Simulation summary

Within r2SCAN+rVV10, the (001) surface of Bi2In4S9 [P21/m] (ending in Bi over S (out of InS2), S, InS (out of InS2) and In, from the bulk band edges) is found to have an EA of 2.38 eV.